Computed values

## clean tungsten (110) surface, inhibitor layer of butyl(dimethylamino)dimethylsilane (bound by SiMe2(nBu)(NMe2) → SiC8H20N* + ½ H2), 1.48 nm² cell
optB88-vdW//r2SCAN+rVV10 results
remark: r2SCAN+rVV10 missed its lab check on layers' densities and losses
saturation packing density, limited by available sites or by a loss of over 1.5 eV in energy gain relative to the first molecule: 2.7 molecules per nm²

## Si(100)-(2×1) with Cl-Si-Si-Cl surface dimers (one Cl per dimer atom), inhibitor layer of butanethiol (bound by BuSH + Cl* → C4H9S* + HCl), 1.18 nm² cell
r2SCAN+rVV10 results
remark: this method missed its lab check on layers' densities and losses; the full layer is unfavourable at 200 °C and 100 Pa; this layer may not form
saturation packing density, limited by available sites or by a loss of over 0.5 eV in energy gain relative to the first molecule: 6.8 molecules per nm²